1. Ga1 In1 O4 Zn1 [P2/m], Li(Zn)-Mg(Zn) complex, Ga and Zn ordered in rows, charge +1, spin 1, about Cs symmetry, nucleus: Mg with 5 O at 1.97 to 2.17 Å, part of the defect, 4.11 Å from the atom with the most spin: DD-PBE0 on HSE06 geometries (remark: the isotropic part lacks core polarization) isotropic hyperfine constant a(²⁵Mg) 0.09 MHz, ²⁵Mg axial hyperfine parameter b (A∥ = a + 2b) -0.05 MHz
2. cubic Y2O3 [Ia-3], Al(Y)-O(i) complex, in its lowest form at each charge: HSE (remark: not checked against measurements) transition level ε(0/2-) measured from the VBM 2.39 eV, pressure derivative of the (0/-2) level position above the valence-band maximum 43 meV/GPa, pressure coefficient of EC − ε(0/-2) -14 meV/GPa
3. a Si dangling bond (backed by three C) near the interface of nitrided SiO2 on the polar faces of 4H-SiC, 0.7 Å into the 4H-SiC from interface 1, the Si face, (0001), of 4H-SiC against nitrided SiO2, total charge 0, reaction: Si-H + NH3 → Si-NH2 + H2: RPBE + transition-state theory with a kT/h prefactor (remark: one path at one site in one model; an end point may not be fully relaxed; not checked against measurements) lg(kf/s⁻¹), ZPE-corrected, at 125 °C 8.5, lg(kf/s⁻¹), ZPE-corrected, at 400 °C 10.5
4. amorphous In-Ga-Zn-O (In:Ga:Zn = 2:1:1), Ga atom (bonded to 4 O; 2.52 Å from the defect) at an O vacancy holding one H (charge -1; as H on metal; the missing O was bonded to 3 In and 1 Zn; nearest metals In at 1.8 Å, In at 2.1 Å, Zn at 2.2 Å, In at 2.3 Å and Ga at 3.2 Å): r²SCAN (remark: such values missed their lab check; a learned potential made the glass; it may ionize in a larger cell; metals trap two of the electrons, and in HSE06 such forms are almost never as stable as charge +1) ⁷¹Ga quadrupole coupling C_Q (eQV_zz/h) 16.6 MHz, quadrupole asymmetry parameter η 0.36
5. O vacancy near the interface of monoclinic HfO2(001) on amorphous SiO2, 1.5 Å into the monoclinic HfO2 from interface 1, at a site bonded to 3 Hf: HISS (remark: one site in one model; a lower state of another sort isn't counted; the same calculation in HSE06 missed its lab check) U_eff = E(q+1) + E(q−1) − 2E(q) at q = +1 0.68 eV
6. reaction Ru(C2H5)Cp(CO)2* → Ru(C2H5)(CO)2* + (Cp)* on Ru(10-15) precovered with 11.8 H per nm², 1.69 nm² cell: r²SCAN+rVV10//rev-vdW-DF2 (remark: the same calculation in rev-vdW-DF2 missed its lab check on clean surfaces' barriers; the barrier may be too high, as the path starts above the reactants' lowest state; DFT didn't follow the whole path; it binds differently on the clean surface; the clean surface's value is doubtful) transition-state energy relative to that on the clean surface, both referenced to the gas phase 1.84 eV
7. Zn_Si close to the interface of the a-SiO2/a-InGaZnO4 heterostructure, model no. 2, 1.6 Å into the amorphous SiO2 from interface 2, at a site bonded to 4 O: HSE (remark: one site in one model; includes a wider rearrangement of the stack; involves a charge at which the stack's own anions bond to each other; not converged with the cell's size; this method missed its lab check) (+1/-2) charge transition level above the VBM of amorphous SiO2 2.18 eV, (+1/-2) charge transition level below the CBM of amorphous SiO2 5.30 eV
8. cubic AlSb, S(Sb), charge +1, no free-carrier scattering, 1e20 defects/cm³: PBEsol (partly with r²SCAN force constants) + T-matrix and Boltzmann transport (remark: the same calculation in r2SCAN missed its lab check on dopants that give free carriers) lattice thermal conductivity at 300 K with defect scattering from the mass difference only 28.0 W/mK
9. HCOOH* dissociation into COOH* + H* on the Ir(211) surface at an acac coverage of 1.6 nm⁻², 1.82 nm² cell, acac: acetylacetonate: rev-vdW-DF2 (remark: this method missed its lab check on clean surfaces' barriers; the layer has a lower arrangement that the search missed; counts from the reactant's rearranged layer; the top may be too high, as its layer is in a higher form than the reactant's; the search may have missed a lower arrangement of the layer; any barrier to entering the layer is left out) apparent activation energy relative to the gas-phase reactant -0.74 eV
10. hexagonal GaN, Cd(Ga)-V(Ga) complex, net spin 0 μB at charge 0 and 1 μB at charge -1, in a metastable form at charge -1: HSE (remark: the same atoms are lower as another defect; such energies were too low in their lab check) classical (Franck-Condon) emission energy for radiative electron capture at charge 0 0.35 eV, vertical photoionization energy for electron emission from charge state -1 2.32 eV, vertical emission energy for radiative hole capture at charge state -1 0.89 eV, vertical absorption energy for exciting a valence band electron to the defect at charge 0 2.87 eV
11. the transition state of the gas-phase protolysis SiBr4 + CH3CH(CH3)OH → SiBr3OCH(CH3)2 + HBr, singlet path: ωB97X-D3(BJ) distance between the H and Br atoms of the bond being made 1.87 Å, Mayer bond order of the forming H-Br bond 0.37
12. substitutionally F-doped Zn2SnO4 (P4122) (6.25% of O sites, 3.1×10²¹ cm⁻³), periodic array of neutral dopants, site beside 3 Zn and 1 Sn, at the undoped r2SCAN lattice, site symmetry 1, no spin-orbit coupling: r²SCAN (remark: not checked against measurements; another form is close in energy, and other methods may prefer it) valence-band shift ΔEv relative to the undoped crystal, aligned at the host cores -0.040 eV, spectral weight retained by the valence band edge 83 %, F character at the top of the valence band 0.1 %, shift of the conduction band minimum on doping, referenced to the host atomic cores -0.250 eV, Bloch character retained by the conduction band edge 98 %, CBM weight on F 1.6 %